[rev-vdW-DF2] Ru(C6H6)(chd) adsorbed on Ru(10-15) precovered with 5.9 O per nm², 1.69 nm² cell, chd: 1,3-cyclohexadiene (remark: this method missed its lab check on clean surfaces; the layer rearranges into a higher form than its reference, and a lower one may exist; an adsorbate's ring lies on the surface, and has nearly left its metal; an adsorbed state may be short-lived; the search may have missed a lower arrangement of the layer): adsorption energy difference from the bare surface (positive if weaker) = 0.83 eV